Simulation summary

a-Ge₁₅As₁₈Se₆₇ was studied in r2SCAN+rVV10 (remark: a learned potential made the glass; this method failed its lab check; its conductivities tend to be low), where its Allen-Feldman thermal conductivity (600 K) equals 0.143 W/(m K).
Within r2SCAN+rVV10, amorphous 62.7Al₂O₃·11.8Ta₂O₅·18.2ZrO₂·7.3Sc₂O₃ (remark: a learned potential made the glass) is found to have a density of 4.451 g/cm³, a Young's modulus of 138.503 GPa, a mean coordination of the cations of 5.058, a mean bond length of 1.905 Å and a formation energy of -3.282 eV/atom.
a-C₈₁H₁₉ (density 2.819 g/cm³) was studied in r2SCAN+rVV10 (remark: a learned potential made the glass; the glass is under strong stress), where its harmonic heat capacity (500 K) equals 1.32 J/(g K) and its harmonic heat capacity (600 K) equals 1.54 J/(g K).
amorphous 37Ta₂O₅·34.2HfO₂·28.8ZrO₂ was studied in r2SCAN+rVV10 (remark: a learned potential made the glass), where its harmonic heat capacity (100 K) equals 0.131 J/(g K), its harmonic heat capacity (150 K) equals 0.194 J/(g K), its harmonic heat capacity (200 K) equals 0.243 J/(g K), its harmonic heat capacity (250 K) equals 0.280 J/(g K), its harmonic heat capacity (300 K) equals 0.307 J/(g K) and its harmonic heat capacity (400 K) equals 0.343 J/(g K).